DFT results

Crystal; Symmetry; System; Functional; Result
tungsten monocarbide; P63mc; +3.6% (0001) biaxial strain; LDA (VWN); electronic DOS in a window of about ±0.2 eV centered on the Fermi energy 0.433 states/eV per atom
InScSeTe2; R3m; -; rVV10; mean atomic volume 29.9 A^3/atom
Ba2LaTi3O8; P4/mmm; -; PBEsol; electronic DOS in a window of about ±0.4 eV centered on the Fermi energy 0.340 states/eV per atom
SnSSe; -; two-dimensional crystal, using the PtSSe cell parameters; r²SCAN; lowest zone-center optical phonon frequency (negative if imaginary) 141.0 cm⁻¹